Computed values

Compound; Space group; Functional; IP [eV]
(0 0 1) K9Sc6Sb7Se24 surface; C2/m; r2SCAN+rVV10; 5.1